* InBi [Immm]: DFT-PBEsol DOS near EF (about ±0.2 eV) 0.441 states/eV per atom, Fermi velocity averaged over the Fermi surface 11.54 10⁵ m/s
* orthorhombic AgNiRu [Fmm2], constrained to the RuNiCu lattice: DFT-PBE DOS near EF (about ±0.2 eV) 1.332 states/eV per atom, Fermi velocity averaged over the Fermi surface 2.753 10⁵ m/s
* rhombohedral MoRuN2 [R-3m], at a pressure of 4 GPa: DFT (r2SCAN) DOS near EF (about ±0.2 eV) 0.712 states/eV per atom, Fermi velocity averaged over the Fermi surface 4.494 10⁵ m/s
* rocksalt vanadium(III) nitride: PW91 DOS near EF (about ±0.2 eV) 0.865 states/eV per atom, Fermi velocity averaged over the Fermi surface 4.332 10⁵ m/s
* orthorhombic Hf7Sr [Pmm2], under biaxial strain of +2.25% in the (001) plane: WC DOS near EF (about ±0.2 eV) 0.890 states/eV per atom
* rhombohedral FePSe3 [R-3], under biaxial strain of -1.5% in the (0001) plane, other dimensions fixed: PBE+D3(BJ) (remark: doubtful) DOS near EF (about ±0.2 eV) 0.441 states/eV per atom, energy relative to the unstrained structure 5.339 meV per atom, mean in-plane stress (negative in compression) -3.310 GPa
* tetragonal Ni3Ru3Sc2C2 [P-4m2], under biaxial strain of +1% in the (001) plane: DFT-PBE DOS near EF (about ±0.2 eV) 0.647 states/eV per atom, energy relative to the unstrained structure 2.908 meV per atom, mean in-plane stress (negative in compression) 3.677 GPa
* tetragonal Ni3Pt3Fe2 [P4mm], -2% [001] uniaxial strain: DFT-PBE DOS near EF (about ±0.2 eV) 0.912 states/eV per atom, spin polarization near the Fermi level -56.74 %, largest atomic spin magnetic moment 3.027 μB
* orthorhombic NiFe3O4 [Pmmm], under biaxial strain of -1% in the (001) plane: DFT (LDA) (remark: doubtful) DOS near EF (about ±0.2 eV) 0.869 states/eV per atom, spin polarization near the Fermi level -56.76 %
* Ti5C2N3 [R-3m], +1% biaxial strain in the (0001) plane: DFT-PBEsol DOS near EF (about ±0.2 eV) 0.292 states/eV per atom, energy relative to the unstrained structure 3.502 meV per atom, mean in-plane stress (negative in compression) 5.960 GPa
* Mg2TlCd [F-43m]: DFT-PBEsol DOS near EF (about ±0.2 eV) 0.472 states/eV per atom
* 1T-tungsten(IV) sulfide: DFT-PBE DOS near EF (about ±0.2 eV) 0.397 states/eV per atom, Fermi velocity averaged over the Fermi surface 4.341 10⁵ m/s
* trigonal TaSi3C4 [P3m1]: GFN1-xTB (tight binding) DOS near EF (about ±0.2 eV) 0.361 states/eV per atom, Voigt–Reuss–Hill shear modulus 91.01 GPa, Young's modulus E in the Hill approximation 233.6 GPa, second-order elastic constant C11 331.1 GPa, second-order elastic constant C12 120.9 GPa, second-order elastic constant C13 86.70 GPa
* Ni2NBr [P3m1]: DFT (LDA) DOS near EF (about ±0.2 eV) 1.011 states/eV per atom, Voigt–Reuss–Hill shear modulus 25.53 GPa, Young's modulus E in the Hill approximation 71.72 GPa, second-order elastic constant C11 177.8 GPa, second-order elastic constant C12 135.1 GPa, second-order elastic constant C13 83.60 GPa
* hexagonal ZrWS2Te2 [P-6m2]: DFT (LDA) DOS near EF (about ±0.2 eV) 0.517 states/eV per atom
* L12 MnPt3: DFT-PBE DOS near EF (about ±0.2 eV) 0.811 states/eV per atom, spin polarization near the Fermi level 21.62 %, Voigt–Reuss–Hill shear modulus 92.00 GPa, Young's modulus E in the Hill approximation 241.8 GPa, second-order elastic constant C11 304.8 GPa, second-order elastic constant C12 173.1 GPa
* Li3In [I4/mmm], on the lattice of Li3Al: DFT-PBEsol DOS near EF (about ±0.2 eV) 0.353 states/eV per atom, Fermi velocity averaged over the Fermi surface 7.416 10⁵ m/s
* MoTaSe4, isolated sheet, uniaxially strained in-plane by +3%, normal to a shortest lattice vector, remaining dimensions unchanged: rev-vdW-DF2 DOS near EF (about ±0.2 eV) 0.550 states/eV per atom
* tetragonal In2NiCo [P4/mmm], under biaxial strain of +2% in the (100) plane, other dimensions fixed: WC DOS near EF (about ±0.2 eV) 0.579 states/eV per atom, Fermi velocity averaged over the Fermi surface 4.543 10⁵ m/s, spin polarization near the Fermi level -4.10 %, largest atomic spin magnetic moment 0.594 μB
* MgGePBi [R3m], +0.8% uniaxial strain along [1-100]: DFT-PBE (remark: doubtful) DOS near EF (about ±0.2 eV) 0.375 states/eV per atom
* tetragonal Mn2CuAuAs2 [P-4m2]: DFT-PBEsol DOS near EF (about ±0.2 eV) 0.482 states/eV per atom, spin polarization near the Fermi level -5.76 %, largest atomic spin magnetic moment 3.305 μB
* 1T-tantalum disulphide: r2SCAN+rVV10 DOS near EF (about ±0.2 eV) 0.504 states/eV per atom, Fermi velocity averaged over the Fermi surface 5.272 10⁵ m/s
* rhombohedral TaTiC2 [R-3m], +2% [0001] uniaxial strain: DFT-PBE DOS near EF (about ±0.2 eV) 0.302 states/eV per atom, Fermi velocity averaged over the Fermi surface 6.754 10⁵ m/s
* orthorhombic CoFeB2 [Pmn21], under biaxial strain of +1% in the (001) plane: DFT-PBEsol DOS near EF (about ±0.2 eV) 0.627 states/eV per atom, spin polarization near the Fermi level -67.74 %, largest atomic spin magnetic moment 1.159 μB, energy relative to the unstrained structure 2.148 meV per atom, mean in-plane stress (negative in compression) 5.075 GPa